GW (G0W0 from PBE) run on Al1 In2 N4 Sc1 (No. 6) finished: theoretical VBM–CBM gap = 1.70 eV
PBEsol run on Fe1 Mg2 Mn1 O6 (No. 123) finished: theoretical VBM–CBM gap = 0.00 eV
LDA run on Ce1 La1 Mg2 (No. 225) finished: theoretical VBM–CBM gap = 0.00 eV
B3LYP run on tetragonal lead titanate finished: theoretical VBM–CBM gap = 3.25 eV
HSE06 run on Ba2 Ca1 O9 Sn3 (No. 65) finished: theoretical VBM–CBM gap = 2.88 eV
PBE+D3(BJ) run on copper indium diselenide (No. 115), uniaxial strain ∥ [001]: +3% finished: theoretical VBM–CBM gap = 0.00 eV [experiment: unstrained CuInSe2 (chalcopyrite, I-42d): band gap 1.04 eV]
r2SCAN run on Mg2 O6 Si1 Sn1 (No. 146), using the Mg2GeSiO6 cell parameters finished: theoretical VBM–CBM gap = 4.59 eV
PBE run on hexagonal tungsten mononitride (No. 187), uniaxial strain ∥ [11-20]: +1.5% finished: theoretical VBM–CBM gap = 0.00 eV
HSE06 run on Pb3 S1 Se2 Sn1 Te1 (No. 69) (remark: doubtful: the step to a band edge, which was taken from another method's bands, may not hold here) finished: theoretical VBM–CBM gap = 0.00 eV
PBEsol run on ordered Hg0.5Zn0.5S (No. 156) (remark: doubtful: so small a gap may close between the k-points) finished: theoretical VBM–CBM gap = 0.02 eV
PBEsol+D3(BJ) run on ordered Mg0.5Zn0.5O (No. 31) finished: theoretical VBM–CBM gap = 1.95 eV [experiment: Mg0.5Zn0.5O (alloy): band gap 4.5 eV (film)]
PBEsol run on Cl1 I1 Se1 (No. 148) finished: theoretical VBM–CBM gap = 1.04 eV